Simulation summary

With r2SCAN+rVV10, we obtain for H2S on α-cristobalite SiO2(101) with 4.9 F/nm² (coverage 0.61 per nm², intact) a Q_Bader(adsorbate), net of 0.03 e and a vacuum-level change caused by the adsorbate of -0.03 eV. Calculations on an isolated Na⁰–Sr⁰ atom pair (lowest electronic state found, head-on collision, by centre-of-mass energy) with scalar-relativistic PBE0 (remark: not checked against measurements) yield a r_min(E = 1000 eV) of 0.4772 angstrom and a r_min(E = 3000 eV) of 0.3111 angstrom. With RPBE//rev-vdW-DF2, we obtain for the cyclo-CCHCHCHCHCH adsorption structure on Pt(111) (remark: the same calculation in rev-vdW-DF2 missed its lab check) a ΔEf [CH4(g)/H2(g) reference] of 8.08 eV. With ωB97X-D3(BJ), we obtain for the transition state of the gas-phase protolysis SiF4 + CH3OH → SiF3OCH3 + HF (singlet path) a forming H–F bond length of 1.18 angstrom and a Mayer bond order of the forming H-F bond of 0.45.